Calculated properties

formula, case, method, remark, result
otherwise H-saturated 4H-SiC(000-1), "reaction PH3(g) → PH2* + H* (dissociative adsorption) at two neighbouring top atoms (bare C and bare C), 0.98 nm² cell", r2SCAN+rVV10, -, Bader charge on the reacting P atom in the transition state 2.24 e; Bader charge on the reacting H atom in the transition state -0.10 e
interface model of orthorhombic Hf0.5Zr0.5O2(100) on a-SiO2, Hf atom (bonded to 1 H at 1.90 Å and 7 O at 2.02 to 2.54 Å; bonded to the added H; 0.8 Å into the orthorhombic Hf0.5Zr0.5O2 from the interface) at an O vacancy with added 2 H (charge 0; 0.9 Å into the orthorhombic Hf0.5Zr0.5O2 from the interface) in a stack, r2SCAN ΔSCF on HSE06 geometries, atoms' shifts narrowly missed their lab check; one small model of the interface; the alloy is an ordered stand-in; the frozen core made Hf's shifts 21% too large in test molecules, Hf 4f core-level binding-energy shift relative to the mean line inside the defect-free orthorhombic Hf0.5Zr0.5O2 0.30 eV